DFT results

- trigonal GeIn2Mn2 in P-3m1, No. 164: DFT-r2SCAN largest local moment 3.68 μB, magnetic polarization J 0.00 T, unsigned degree of spin polarisation at EF 0.00 %, energy advantage of parallel spin alignment over the best alternative arrangement -108 meV per magnetic atom
- NiVTe2 in Pmna: r²SCAN+rVV10 average volume per atom 22.0 Å3/atom
- monoclinic KP2S6Sb in P21, No. 4, (10-2) facet: DFT-r2SCAN surface formation energy 0.15 J/m²
- tetragonal NiRhSn4 in P4/mmm, No. 123: DFT-r2SCAN shear modulus G 38 GPa, Young's modulus 102 GPa
- Fe3Co in P4/mmm, (311) surface: DFT-r2SCAN work function Φ 4.16 eV
- hexagonal Hf4N3Si in P63/mmc, No. 194, neutral nitrogen monovacancy, N-rich regime: DFT-r2SCAN ΔEf 3.13 eV
- monoclinic Mg3O8Ta2 in C2/c, No. 15: DFT-r2SCAN average volume per atom 12.3 Å3/atom
- orthorhombic Cu3RhSm4 in Pmm2, No. 25: DFT-r2SCAN K0 71 GPa
- trigonal Mg5NdSb4 in P-3m1, No. 164: r²SCAN+rVV10 density ρ 4.63 g/cm^3, E_hull (compound itself excluded from the hull) 12 meV atom⁻¹, Fermi-level density of states 0.23 per eV per atom
- triclinic O48SbSr7W16 in P1, No. 1: r²SCAN+U shear modulus G 39 GPa, Young's modulus 101 GPa
- triclinic BaO12Sc2Se4 in P-1, No. 2, (01-1) facet: DFT-r2SCAN (remark: perhaps lowered by a distortion) surface formation energy 0.51 J/m²
- rhombohedral B2BaO7Sb2 in R32, No. 155, (0001) facet: r²SCAN+rVV10 valence band maximum below the vacuum level 5.89 eV
- gamma-MoNi3: DFT-r2SCAN elongation of the Wulff shape 1.02, particle flatness (Wulff model) 1.05, weighted surface energy γ̄ (Wulff shape) 2.64 J/m², formation energy E_f of 5 nm NPs 0.188 eV atom⁻¹, sphericity of the Wulff shape 0.95
- orthorhombic AlK2NaP2 in Ibam, No. 72: DFT-HSE06 computed minimum vertical gap between the valence and conduction bands 2.76 eV
- Bi2O3 in P-421c, Zr on Bi's site: a hydrogen-like model (on r²SCAN's band mass) (remark: a hydrogen-like estimate) HSE06 energy separation between the deepest defect level and the nearest band edge 0.00 eV, HSE06 depth of the Zr donor level below the CBM 0.00 eV
- rhombohedral Bi15O48Sc16W in R3, No. 146: DFT-r2SCAN average volume per atom 13.6 Å3/atom
- monoclinic CuHf2Si2 in C2/m, No. 12, (001) facet: RPA, on RPBE's structures E_ads^RPA(CO) -0.89 eV
- pyrochlore scandium pyrosilicate in Fd-3m, No. 227: derived from the study of a defect (r²SCAN, against HSE06's band edges), and from the study of self-trapping (r²SCAN, with the carrier's self-interaction removed) reaction energy for replacement of a hole by a proton -0.49 eV
- orthorhombic stannous chlorophosphate (Sn2(PO4)Cl) in Ama2, No. 40: DFT-r2SCAN density ρ 4.27 g/cm^3, E_hull (compound itself excluded from the hull) -10 meV atom⁻¹, energy of cohesion 4.64 eV atom⁻¹
- RbUI6 in R-3: DFT-HSE06 computed band-gap energy 1.85 eV
- Sr23Ca8YO32 in P4/mmm: r²SCAN0 computed band-gap energy 0.00 eV
- tetragonal MnSeTe4Zn4 in I-4, No. 82: r²SCAN+rVV10 computed band-gap energy 1.93 eV
- Sr2Pt2Cu in Immm: DFT-r2SCAN average volume per atom 22.7 Å3/atom
- TlLaHfO4 in P4/nmm, (001) surface: band alignment in G0W0 (on r²SCAN's bands) IP (G0W0, most stable surface) 5.11 eV, electron affinity χ at the G_0W_0 level 1.63 eV
- cubic InNa in Fd-3m, No. 227: DFT-r2SCAN enthalpy of formation -0.25 eV atom⁻¹
- rhombohedral BiGaO3 in R3c, No. 161: DFT-r2SCAN computed minimum vertical gap between the valence and conduction bands 3.79 eV
- orthorhombic Er4Ni3Si in Pmm2, No. 25, (001) facet: RPBE adsorption energy of atomic nitrogen at the GGA-RPBE level -0.95 eV
- tetragonal GeLa2Se in P4/mmm, No. 123: r²SCAN+rVV10 enthalpy of formation -1.69 eV atom⁻¹
- monoclinic Rh15Te16 in P2/m, No. 10: DFT-r2SCAN average volume per atom 20.5 Å3/atom
- Nb4Fe2N in Fd-3m, neutral N vacancy, N-rich: DFT-r2SCAN ΔEf 4.40 eV
- monoclinic Co8NiRh15S32 in C2/m, No. 12: DFT-HSE06 computed band-gap energy 0.52 eV
- FeB-type hafnium monosilicide in Pnma, No. 62, dilute As impurity: DFT-r2SCAN dissolution energy of arsenic -0.48 eV, As solution enthalpy at saturation 1.03 eV, V(cell with one As solute) − V(pristine cell) 2.2 Å3